1. Mo2IrNi (space group Pmmm): BEEF-vdW volume 14.3 Å³/atom
2. Pd₂AuZn₃ intermetallic (space group P4/mmm), (001) in-plane biaxial strain of +1%: optB86b-vdW volume 14.7 Å³/atom